DFT results

## a-InGaZnO$_{4}$ cooled at a rate of 270 × 10¹² K/s, O atom (bonded to 1 Ga and 2 Zn; 3.53 Å from the defect) at an O vacancy holding one H (charge -1; as H on metal; the missing O was bonded to 1 In, 1 Ga and 2 Zn; nearest metals Ga at 1.9 Å, In at 2.2 Å, Zn at 2.2 Å, Zn at 2.7 Å and Zn at 3.6 Å)
LAK on r2SCAN geometries results
remark: such values missed their lab check; a learned potential made the glass; it may ionize in a larger cell; metals trap two of the electrons, and in HSE06 such forms are almost never as stable as charge +1
quadrupole coupling C_Q of ¹⁷O: 4.61 MHz